r2SCAN meta-GGA predicts that O at the Cu(001)/TiN(001) coincidence interface (energetically preferred site, 0.83 nm² of interface per solute atom, 13:9 surface cells matched at 33.7°, mismatch strain of 1.5% and 1.5% taken up by TiN) (remark: an idealized interface, with no sites tried inside the TiN) has a d_min(O-Ti) at the O solute of 1.89 Å, a d_min(O-Cu) at the O solute of 2.01 Å, a Bader charge of the O solute of -1.20 e and a Voronoi polyhedral volume of the O solute atom of 9.1 Å^3.

r2SCAN meta-GGA gives oxygen segregated at the Ir(111)∥Ti(0001) coincidence interface (energetically most stable site, one solute per 1.02 nm², matched 16:13 in surface cells, 13.9° rotated, Ti at 2.7% and 2.7% strain) (remark: an idealized interface, with no sites tried inside the Ti; the interface's composition is only metastable; a lower structure may exist; a lower, rearranged form isn't counted) a d_min(O-Ti) at the O solute of 1.89 Å and a Voronoi polyhedral volume of the O solute atom of 11.0 Å^3.

r2SCAN meta-GGA predicts that the O-doped (10-11)[1-210] symmetric tilt GB in hcp Ti (site of lowest segregation energy, one solute atom per 0.78 nm²) has a d_min(O-Ti) at the O solute of 2.05 Å and a Voronoi polyhedral volume of the O solute atom of 8.9 Å^3.